HSE06 predicts that an O vacancy near the interface of SiO2 on strain-relaxed Si0.25Ge0.75(001) (z = 4.4 Å into a-SiO2 (z = 0 at interface 2), bonding neighbors: 2 Si) (remark: one site in one model; shallow levels aren't counted) has a thermodynamically stable charge state for all Fermi levels in the Si0.25Ge0.75 gap of 0.00 e.